Calculated properties

## spinel CdS4Tm2
r2SCAN results
mean Bader basin volume (Tm): 14.3 Å³
mean Bader basin volume (Cd): 21.1 Å³
mean Bader basin volume (S): 30.5 Å³